Simulation summary

compound; symmetry; case; functional; remark; hole mass (harmonic mean over directions) [m_e]
tetragonal Hf3O8Zr; P-4m2, tetragonal; biaxially strained by -0.8% in the (100) plane; GGA-PBEsol; doubtful; 1.135